Simulation summary

GaAs (F-43m) with Zr on 3.12% of the Ga sites (6.9×10²⁰ cm⁻³), periodic array of neutral dopants, at the undoped r2SCAN lattice, site symmetry -43m | r²SCAN (remark: not checked against measurements) | mean nearest-neighbor distance of Zr 2.594 Å | displacement of Zr from the lattice site 0.00 Å | magnetic moment per dopant 0.93 μB | mean nearest-neighbor distance of the replaced atom in the undoped host 2.454 Å
gas-phase addition pathway from WO₂Cl₂ + GeH₄ to W(GeH₃O)(OH)Cl₂ | r2SCAN-D4//ωB97X-D3(BJ) (remark: not checked against measurements; strong spin-orbit coupling is left out) | reaction enthalpy at 298 K 102.7 kJ/mol
amorphous In-Ga-Zn-O (In:Ga:Zn = 2:3:1), H atom (neighbours In at 1.82 Å (which has 4 O); nearest O at 2.60 and 2.68 Å; H at 2.24 Å) at an O vacancy holding two H (charge 0; as two H on metals; the missing O was bonded to 2 In and 2 Ga; nearest metals Ga at 2.2 Å, In at 2.3 Å, In at 2.4 Å, Ga at 2.5 Å and In at 3.4 Å) | LAK on r2SCAN geometries (remark: such values missed their lab check, which had only other elements; a learned potential made the glass) | quadrupole coupling C_Q of ²H 0.049 MHz | field-gradient asymmetry η 0.13
hydroxylated hexagonal La2O3(0001), with 10.0 OH per nm², band of the O-H stretch of weakly hydrogen-bonded OH bonded to two La (one mode per cell) at the reacting site before the step O-H* + MoO2Cl2 → O-MoO2Cl* + HCl, 1.2 nm² cell | r2SCAN+rVV10 (remark: not checked against measurements; one of several forms of this termination) | infrared intensity (per cell, field normal to the surface) 0.1 km/mol
amorphous oxide of In and Zn in the atomic ratio 1:2, O atom (bonded to 4 Zn; 2.83 Å from the defect) at an O vacancy holding two H (charge 0; as two H on metals; the missing O was bonded to 2 In and 2 Zn; nearest metals Zn at 1.9 Å, In at 2.4 Å, Zn at 2.6 Å, In at 2.8 Å and Zn at 3.0 Å) | HSE06 on r2SCAN geometries (remark: such values missed their lab check; a learned potential made the glass) | quadrupole coupling C_Q of ¹⁷O -3.98 MHz
OsSi (space group Pm-3m), free-standing 0.47 nm diameter [100] nanowire, 4 atoms per repeat, as Os2Si2 | r²SCAN (remark: this method missed its lab check on elements' work functions; magnetic here, unlike the bulk, perhaps spuriously) | work function 4.43 eV
non-crystalline Al₂O₃ layer over a non-crystalline In₃GaZn₂O₈ underlayer, added S atom (bonded to 2 O at 1.64 to 1.66 Å with an angle of 98°; 1.3 Å into the amorphous In3GaZn2O8 from the interface) at an O vacancy with added S (charge +4; 1.3 Å into the amorphous In3GaZn2O8 from the interface) in a stack | r2SCAN ΔSCF on HSE06 geometries (remark: atoms' shifts narrowly missed their lab check; one small model of the interface; includes a wider rearrangement of the stack; atoms move off their sites; the passivant doesn't stay bonded at the defect) | core-level S 2p3/2 binding energy (from the valence band maximum of amorphous In3GaZn2O8, calibrated to one measured line) 164.18 eV
α-Al₂O₃ (space group R3̄c), Al-site Hf next to O-site C (Hf_Al–C_O), charge 0, spin 1/2, about C1 symmetry, nucleus: Al with 5 O at 1.83 to 2.09 Å and 1 C at 1.94 Å, 1.94 Å from the atom with the most spin | HSE06 (remark: the isotropic part lacks core polarization) | principal ²⁷Al hyperfine value (smallest in size) -20.1 MHz | principal ²⁷Al hyperfine value (middle in size) -27.7 MHz | principal ²⁷Al hyperfine value (largest in size) -28.3 MHz
pristine β-Si₃N₄(101̄0), C atom (bonded to 2 H, C and Zn; C-C 1.53 Å, C-Zn 1.99 Å) of intact adsorbed ZnEt2, coverage 0.76 per nm² | HSE06 ΔSCF on r2SCAN+rVV10 geometries (remark: not checked against measurements; at best metastable, as a reacted form is lower) | core-level C 1s binding-energy shift (relative to C bonded to 2 H, C and Zn in gaseous ZnEt2) -1.72 eV
complex of one oxygen vacancy and 2 fluorine atoms near the interface of SiO₂ on GaN(11̄00), 0.7 Å into the amorphous SiO2 from interface 1 | HSE06 (remark: one site in one model; this method missed its lab check) | transition level above valence band of GaN (+1/0) 1.02 eV
HfSiO4 (space group I41/amd), Si on Hf's site next to a vacancy of Hf, charge -1, spin 1/2, about C1 symmetry, nucleus: Hf with 8 O at 2.08 to 2.30 Å, 4.24 Å from the atom with the most spin | HSE06 (remark: the isotropic part lacks core polarization) | principal ¹⁷⁷Hf hyperfine value (smallest in size) -1.09 MHz | principal ¹⁷⁷Hf hyperfine value (middle in size) -1.45 MHz | principal ¹⁷⁷Hf hyperfine value (largest in size) -1.54 MHz
AlHCl₂* → AlHCl* + Cl*, Al/Cu-terminated θ-CuAl₂(101) | harmonic transition-state theory on RPBE//rev-vdW-DF2 | log10 of the forward rate constant in s⁻¹ (200 °C) 11.7 | log10 of the forward rate constant in s⁻¹ (300 °C) 12.0 | log10 of the forward rate constant in s⁻¹ (400 °C) 12.2 | log10 of the backward rate constant in s⁻¹ (300 °C, per site at unit coverages) 10.5 | log10 of the reaction probability per collision from the gas (300 °C) 0.0
an extra Ir atom in amorphous HfAl2O5, mean over cells' lowest sites | PBEsol on r2SCAN geometries (remark: not checked against measurements; a learned potential made the glass) | transition level above valence band (+3/+2) 0.75 eV | transition level above valence band (+2/+1) 1.32 eV | transition level above valence band (+1/-1) 2.76 eV
nitrided SiO2 on the polar faces of 4H-SiC, O atom (bonded to 2 Si at 1.63 to 1.64 Å with an angle of 127°; 2.4 Å from the defect's centre; 2.3 Å into the amorphous SiO2 from the interface at the C face (000-1) of 4H-SiC) at an O vacancy (charge 0; 1.5 Å into the amorphous SiO2 from the interface at the C face (000-1) of 4H-SiC) in a stack | r2SCAN ΔSCF on HSE06 geometries (remark: atoms' shifts narrowly missed their lab check; one small model of the interface) | core-level O 1s binding-energy shift (relative to the same atom without the defect) -0.19 eV
bare w-ZnO(101̄0), ordered monolayer of the alcohol C4H10O (R-OH → RO* + H*, R = butyl, H* on a surface anion), 2.98 molecules per nm², 1 per cell | rev-vdW-DF2 (remark: not checked against measurements) | reaction energy per molecule (from the uncoated surface and the gas, negative if favourable) -1.63 eV | reaction energy per area (from the uncoated surface and the gas, negative if favourable) -4.9 eV/nm²
hydrogenated amorphous silicon, with 10% H (modelled as H12Si108), reaction Si-H + HBr → Si-Br + H2 of one molecule with one Si-H bond, lowest found in a search over such bonds | r2SCAN on r2SCAN+rVV10 geometries (remark: barely checked against measurements; a learned potential made the glass; some cells of the glass have a lower form; probably about 0.2 eV too low, to judge by coupled cluster on molecules; the molecule may have easier ways to react; a higher saddle may lie on the way) | transition-state energy (relative to the free gas and the empty glass) 0.41 eV
reaction Ti(N(CH3)2)2(Cp)* → Ti(N(CH3)2)(Cp)* + N(CH3)2* on Si/Ti-terminated C54-TiSi2(131) (axes a < b < c) | harmonic transition-state theory on RPBE//rev-vdW-DF2 (remark: no saddle was found on the path) | log10 of the forward rate constant in s⁻¹ (200 °C) 13.0 | log10 of the forward rate constant in s⁻¹ (300 °C) 13.1 | log10 of the forward rate constant in s⁻¹ (400 °C) 13.1 | log10 of the backward rate constant in s⁻¹ (300 °C, per site at unit coverages) 3.0
monolayer of WS2, one impact of a neutral 25 eV H atom, incident along the normal, on a line that passes 0.49 Å from S at the top and 1.42 Å from W 1.6 Å below the top, slab at 0 K | r2SCAN molecular dynamics (remark: the pseudopotentials make the closest collision's repulsion too low; one trajectory, not a mean) | kinetic energy of the atoms that stay (at the run's end, after 600 fs) 4.64 eV | gain in potential energy (at the run's end, after 600 fs) 5.40 eV | energy carried off by the damping that stands for the surrounding solid (at the run's end, after 600 fs) 0.80 eV
SnSSe (Se-Sn-S from the top) on SnS₂ halfway between AbC AbC and AbC BcA stacking, sites lettered from the bottom, anions in capitals, strained to a common lattice | rev-vdW-DF2 (remark: not checked against measurements; sensitive to the choice of valence shells) | energy relative to AbC AbC stacking 29.05 meV per unit cell | interlayer spacing between the facing atomic planes 3.081 Å
elementary step Si₃H₈* → SiH₃SiHSiH₃* + H* on NiSi₂(111) (Si termination) with PF₃ pre-adsorbed at 1.7 per nm², 1.15 nm² cell | r2SCAN+rVV10//rev-vdW-DF2 (remark: the same calculation in rev-vdW-DF2 missed its lab check on clean surfaces' barriers; an adsorbed state may be short-lived) | reverse activation barrier from the separately adsorbed products 1.64 eV
*CH₃CH(CH₃)OH → *CH₃CH(CH₂)OH + *H over Pt(111) | RPBE//rev-vdW-DF2 (remark: not checked against measurements) | reaction energy (each species adsorbed separately) 0.20 eV
an α-In2Se3-type monolayer of GaInS2Se (S-Ga-Se-In-S from the bottom), the polar form is the one with its fourfold metal below, uniform polarization reversal at fixed lattice | HSE06 on r2SCAN+rVV10 geometries (remark: not checked against measurements; not at this method's own saddle) | switching barrier (from the polar form) 391.86 meV per 5-atom cell
elementary step CH₃NCHC(CH₂)O* → CH₃NCH* + CH₂CO* over (Ni,Si)-terminated NiSi(010) indexed with b < a < c | optB88-vdW//rev-vdW-DF2 (remark: not checked against measurements) | reaction energy (each species adsorbed separately) -0.06 eV
low-k organosilicate glass (SiCOH) with a 1:3 CH3:Si ratio (Si₃₀C₁₀O₅₅H₃₀ supercell), reaction Si-CH3 + HBr → Si-Br + CH4 of one molecule with one Si-CH3 bond, at one 1.83 Å bond picked as typical, with the attacked Si bonded to 3 O and 1 C, and the leaving C to 3 H and 1 Si at angles of 110°, 110° and 112° to the bond, at the transition state | r2SCAN+rVV10 (remark: the glass is a bond-switching model) | imaginary wavenumber with the rest of the glass held still 345 cm-1 | distance from the attacked Si to the leaving C 2.16 Å | distance from the attacked Si to the molecule's Br 2.95 Å | distance from the molecule's Br to the transferred H 1.92 Å | distance from the leaving C to the transferred H 1.25 Å